Simulation summary

r2SCAN+rVV10 predicts that Se2Ta (C2/m) has an average Bader volume per Ta atom of 13.5 Å³ and an average Bader volume per Se atom of 26.3 Å³.
r2SCAN+rVV10 predicts that BaBiRhSb (P4/nmm) has an average Bader volume per Ba atom of 28.3 Å³, an average Bader volume per Rh atom of 21.3 Å³, an average Bader volume per Bi atom of 39.4 Å³ and an average Bader volume per Sb atom of 30.0 Å³.
r2SCAN+rVV10 predicts that I12NpSe2 (R-3m) has an average Bader volume per Np atom of 21.6 Å³, an average Bader volume per Se atom of 24.1 Å³ and an average Bader volume per I atom of 50.3 Å³.
r2SCAN+rVV10 gives Ba2(C2O4)2·7H2O (C2/c) an average Bader volume per Ba atom of 23.7 Å³, an average Bader volume per H atom of 1.8 Å³, an average Bader volume per C atom of 5.1 Å³ and an average Bader volume per O atom of 16.5 Å³.
DFT (r2SCAN) predicts that CuAu8Zn2 (C2/m) has an average Bader volume per Cu atom of 11.6 Å³, an average Bader volume per Au atom of 18.3 Å³ and an average Bader volume per Zn atom of 11.1 Å³.
r2SCAN+U predicts that double perovskite NiO6ReSr2 has an average Bader volume per Sr atom of 15.6 Å³, an average Bader volume per Ni atom of 8.3 Å³, an average Bader volume per Re atom of 9.1 Å³ and an average Bader volume per O atom of 12.2 Å³.
DFT (r2SCAN) gives Fe3Ni13 (P-6m2) an average Bader volume per Fe atom of 10.1 Å³ and an average Bader volume per Ni atom of 10.9 Å³.
r2SCAN+rVV10 gives As2MgPb2 (Cmc21) an average Bader volume per Mg atom of 6.9 Å³, an average Bader volume per Pb atom of 29.5 Å³ and an average Bader volume per As atom of 34.9 Å³.
r2SCAN+rVV10 gives AgSbSe2 (C2/c) an average Bader volume per Ag atom of 21.3 Å³, an average Bader volume per Sb atom of 24.6 Å³ and an average Bader volume per Se atom of 27.7 Å³.
DFT (r2SCAN) predicts that Cu6GaSi (Pmm2) has an average Bader volume per Cu atom of 11.5 Å³, an average Bader volume per Ga atom of 12.6 Å³ and an average Bader volume per Si atom of 13.4 Å³.
DFT (r2SCAN) predicts that La2CoNi3Sb4 (P-4m2) has an average Bader volume per La atom of 22.2 Å³, an average Bader volume per Co atom of 15.3 Å³, an average Bader volume per Ni atom of 15.3 Å³ and an average Bader volume per Sb atom of 24.5 Å³.
r2SCAN+rVV10 predicts that BiBr4Cs (P21/c) has an average Bader volume per Cs atom of 40.6 Å³, an average Bader volume per Bi atom of 22.3 Å³ and an average Bader volume per Br atom of 41.2 Å³.
r2SCAN+rVV10 gives C8H13Cl2N5O4Zn (P-1) an average Bader volume per Zn atom of 11.6 Å³, an average Bader volume per C atom of 6.8 Å³, an average Bader volume per O atom of 16.0 Å³, an average Bader volume per N atom of 13.9 Å³, an average Bader volume per H atom of 4.4 Å³ and an average Bader volume per Cl atom of 34.9 Å³.
DFT (r2SCAN) predicts that Ge2SiS6 (Ibam) has an average Bader volume per Ge atom of 13.3 Å³, an average Bader volume per Si atom of 5.8 Å³ and an average Bader volume per S atom of 30.5 Å³.
DFT (r2SCAN) predicts that Cr3FeV4 (P4/mmm) has an average Bader volume per V atom of 11.2 Å³, an average Bader volume per Cr atom of 13.6 Å³ and an average Bader volume per Fe atom of 15.3 Å³.
DFT (r2SCAN) gives Hf3InN2 (P63/mmc) an average Bader volume per In atom of 24.8 Å³, an average Bader volume per Hf atom of 13.7 Å³ and an average Bader volume per N atom of 12.0 Å³.
r2SCAN+U+rVV10 predicts that Cs3I5Mn (I4/mcm) has an average Bader volume per Cs atom of 40.3 Å³, an average Bader volume per Mn atom of 16.1 Å³ and an average Bader volume per I atom of 56.0 Å³.
DFT (r2SCAN) predicts that AlBa5O11Pt2 (Pnma) has an average Bader volume per Ba atom of 23.5 Å³, an average Bader volume per Pt atom of 11.8 Å³, an average Bader volume per Al atom of 3.4 Å³ and an average Bader volume per O atom of 14.4 Å³.
DFT (r2SCAN) predicts that KS16V10 (P2/c) has an average Bader volume per K atom of 20.8 Å³, an average Bader volume per V atom of 9.5 Å³ and an average Bader volume per S atom of 23.9 Å³.
DFT (r2SCAN) gives Ag9Al2Sr3 (Immm) an average Bader volume per Sr atom of 19.5 Å³, an average Bader volume per Ag atom of 24.8 Å³ and an average Bader volume per Al atom of 16.4 Å³.
DFT (r2SCAN) predicts that Fe2CoSi (Pmmm) has an average Bader volume per Fe atom of 10.4 Å³, an average Bader volume per Co atom of 11.2 Å³ and an average Bader volume per Si atom of 11.8 Å³.
DFT (r2SCAN) gives Nd2Ni12P7 (P-6) an average Bader volume per Nd atom of 16.7 Å³, an average Bader volume per Ni atom of 10.7 Å³ and an average Bader volume per P atom of 14.6 Å³.
r2SCAN+U predicts that Cr3NiO12Y4 (P-1) has an average Bader volume per Y atom of 11.9 Å³, an average Bader volume per Ni atom of 8.4 Å³, an average Bader volume per Cr atom of 7.2 Å³ and an average Bader volume per O atom of 11.8 Å³.
r2SCAN+rVV10 gives In5Se8Zn (F-43m) an average Bader volume per Zn atom of 16.3 Å³, an average Bader volume per In atom of 18.2 Å³ and an average Bader volume per Se atom of 31.8 Å³.